DFT results

formula  system  theory  remark  mean ICOHP of the intact Al–Ni back bonds before modification, for surface Al bonded to 1 H of the added atoms [eV]  average Al-Ni back-bond ICOHP after surface modification (unbroken bonds, surface Al with 1 added H) [eV]
NiAl (110) surface, bare before adsorption, with 13.0 × 10¹⁴ H atoms/cm² adsorbed  0.92 nm^2 surface supercell  r2SCAN+rVV10  from a provisional projection  -1.42  -1.29